Simulation summary

TaWGe4 (Cmmm) was studied in PET-OMAD-S (machine-learned potential), where its volume equals 15.4 Å³/atom.
GeSe2 (I-42d) was studied in PBE, where its volume equals 29.6 Å³/atom.
Within PBEsol, WSnO5 (I4mm, #107) (at 20 GPa) (remark: doubtful: the gap is so narrow that the bands may be crossed or inverted) is found to have a calculated lowest direct band-gap energy E_dir of 0.122 eV.
CdTiSi2O7 (C2) was studied in MACE-MPA-0 (machine-learned potential), where its lowest Γ-point phonon frequency excluding acoustic modes (imaginary reported as negative) equals 11.00 1/cm.